Calculations on Ba3O9Pt2Y [P-3m1] with r2SCAN meta-GGA yield a nearest neighbours (Pt–O) of 1.96 Å, a nearest neighbours (Y–O) of 2.20 Å and a nearest neighbours (Ba–O) of 2.86 Å.
Calculations on MoP2Ru3 [Pmc21] with r2SCAN meta-GGA yield a nearest neighbours (Ru–P) of 2.25 Å and a nearest neighbours (Mo–P) of 2.33 Å.
Calculations on AuBPt2 [R3m] with r2SCAN meta-GGA yield a nearest neighbours (Pt–B) of 2.14 Å and a nearest neighbours (Pt–Au) of 2.83 Å.
Calculations on Mg4PdPtSi2 [P-6m2] with r2SCAN meta-GGA yield a nearest neighbours (Pd–Si) of 2.47 Å, a nearest neighbours (Pt–Si) of 2.47 Å and a nearest neighbours (Mg–Mg) of 2.82 Å.
Calculations on AgCu3La2 [Fmmm] with r2SCAN meta-GGA yield a nearest neighbours (Cu–Cu) of 2.47 Å, a nearest neighbours (Cu–Ag) of 2.62 Å, a nearest neighbours (La–Cu) of 3.12 Å and a nearest neighbours (La–Ag) of 3.20 Å.
With r2SCAN meta-GGA, we obtain for BO4V [I-4] a nearest neighbours (B–O) of 1.46 Å and a nearest neighbours (V–O) of 1.70 Å.
With r2SCAN+U, we obtain for Gd3VO5(OH)3 [P21/m] a nearest neighbours (O–H) of 0.96 Å, a nearest neighbours (V–O) of 1.70 Å and a nearest neighbours (Gd–O) of 2.26 Å.
With r2SCAN+rVV10, we obtain for TaTe4Ti [C2/m] a nearest neighbours (Ti–Te) of 2.77 Å and a nearest neighbours (Ta–Te) of 2.78 Å.